Simulation summary

formula	symmetry	case	method	remark	result
MnNi5P	P4/mmm	-	PET-OMat-S (machine-learned potential)	-	volume 11.5 A^3/atom
MgRuPd$_{2}$	#123	-	PET-OMat-S (machine-learned potential)	-	ΔE$_{f}$ -0.06 eV per atom
In$_{6}$P$_{2}$AsSb$_{3}$	#156	-	PBEsol+D3(BJ)	-	theoretical energy gap 0.00 eV
Sr3PbSe4	P4/mmm	+0.5% biaxial strain in the (001) plane	DFT-r2SCAN	-	strain along the (001) plane normal -0.142 %
YV$_{2}$Ge$_{2}$	#139	-	DFT (LDA)	without LO-TO splitting	highest phonon wavenumber at q = 0 (without LO–TO splitting) 310 1/cm
Al$_{2}$Ga$_{2}$P$_{2}$NSb	#25	-	PET-OMAD-S (machine-learned potential)	-	polycrystalline shear modulus in the Voigt-Reuss-Hill approximation 44.78 GPa; aggregate Young's modulus Y (VRH) 114.2 GPa; Poisson's ratio from the Hill-averaged bulk and shear moduli 0.275; aggregate compressional wave velocity V$_{P}$ 5.783 km s⁻¹; polycrystalline shear wave velocity 3.221 km s⁻¹; θ$_{D}$ from the mean sound velocity 401.5 K
SrHfO$_{3}$ (strontium hafnate)	#148	-	DFT-PBEsol	-	volume 14.6 A^3/atom
InGa4PAs4	R3m	at 2 GPa	DD-RSH-CAM	-	theoretical minimum direct energy gap 1.070 eV
HgTl2PbBr4	C2/m	-2.25% biaxial strain in the (010) plane	DFT-r2SCAN	-	theoretical minimum direct energy gap 2.560 eV
Pt2AgZn	P4/mmm	-	DFT-HSE06	-	theoretical energy gap 0.00 eV
HgZn7S6Te2	P3m1	+3% biaxial strain in the (0001) plane	Stillinger-Weber (force field)	-	elastic strain energy 21.43 meV atom⁻¹; mean in-plane normal stress in the tension-positive convention 4.574 GPa
AlVO$_{4}$ (aluminum vanadate)	#13	-	DFT-PBEsol	doubtful	reciprocal of the direction-averaged inverse hole effective mass 0.991 m_e